DFT-PBEsol gives scandium monotelluride in Fm-3m, no. 225 an average DOS within approximately ±0.2 eV of the Fermi level of 0.714 states/eV per atom and a mean Fermi velocity ⟨v_F⟩ of 5.872 10⁵ m/s.
HSE06@PBE predicts that an ultrathin sheet of aluminium monosulfide (on the lattice of AlSe) has a computed lowest direct bandgap of 3.404 eV.
DFT-PBE gives YSc2InN4 in I4/mmm, no. 139 an a of 4.687 angstrom, a unit-cell parameter c of 9.297 angstrom, a D_calc of 5.686 g/cm³, an average nearest-neighbor distance of 2.324 angstrom, a shortest Y–neighbor distance in the first coordination shell of 2.324 angstrom and a maximum distance from Y to its first-shell neighbors of 2.343 angstrom.
PW91 predicts that SiPb in I-4m2 has an average DOS within approximately ±0.2 eV of the Fermi level of 0.491 states/eV per atom and a mean Fermi velocity ⟨v_F⟩ of 11.59 10⁵ m/s.